Compound & Symmetry & System & Theory & Remark & Result \\
\hline
AlGaInTe$_4$ & I$\bar{4}$ & - & LDA & - & energy of formation -0.25 eV/atom \\
CrNi$_5$ & P4/mmm & (1 1 0) facet, film 8.6 angstroms in thickness & HSE12 & - & calculated band gap 0.00 eV \\
InPd$_4$Sb$_3$ & Imm2 & (0 1 0) facet, film 11.2 angstroms in thickness & rMS-RPBEl & - & density of states within about 0.2 eV of the Fermi level 0.631 states/eV per atom \\
CuInSeSnTe$_3$ & P1 & - & PBEsol & - & calculated band gap 0.20 eV \\
HfSe$_2$SnTe$_2$ & C2/m & (1 0 0) facet, film 12.5 angstroms in thickness & LDA & - & work function 5.62 eV \\
SrCuNiF6 & C2 & - & PBEsol & doubtful: the gap is so narrow that the bands may be inverted & mean electron mass 7.88 m_e \\
CuGeHf$_2$ & P2$_1$/m & (0 1 0) facet, film 11.2 angstroms in thickness & HSEsol & - & work function 3.79 eV \\
AgAu$_5$Zn$_4$ & P4/mmm & - & r2SCAN & - & energy of formation -0.20 eV/atom \\
CuInSSe & Cc & - & PET-OMat-S (machine-learned potential) & - & energy of formation -0.46 eV/atom \\
Cu$_2$V & P6/mmm & (11$\bar{2}$0) facet, film 8.3 angstroms in thickness & HSE06 & doubtful: it includes the strain energy of another functional's geometry & surface energy 2.29 J/m2 \\
Cd$_2$O$_6$WZn & P2$_1$/c & (0 1 0) facet, film 11.0 angstroms in thickness & HSE06 & - & calculated smallest direct gap 3.804 eV \\
Hf3Ni7 & P-1 & Ti substituting for Hf (12-fold site), 16.7% Ti & r2SCAN & - & density of states within about 0.4 eV of the Fermi level 0.669 states/eV per atom \\
Cr$_4$V$_5$ & I4/mmm & (1 0 0) facet, film 8.7 angstroms in thickness & r2SCAN & - & work function 4.07 eV \\
Fe$_2$Si & P$\bar{6}$2m & (10$\bar{1}$0) facet, film 11.1 angstroms in thickness & PBEsol & - & work function 4.88 eV \\
Ag$_2$GaSc$_4$Zn & R$\bar{3}$m & (11$\bar{2}$0) facet, film 4.7 angstroms in thickness & MACE-MPA-0 (machine-learned potential) & - & surface energy 1.12 J/m2 \\
CPZr$_3$ & Cmcm & (1 0 0) facet, film 3.4 angstroms in thickness & r2SCAN & - & density of states within about 0.2 eV of the Fermi level 0.976 states/eV per atom \\